Simulation summary

Formula & Symmetry & Method & Remark & Enthalpy of formation [eV/atom] \\
\hline
LiInO & P-42m, #111 & LDA & doubtful: it includes the strain energy of another functional's geometry & -1.14 \\
YNbCoZn & Amm2 & PBE & - & -0.01 \\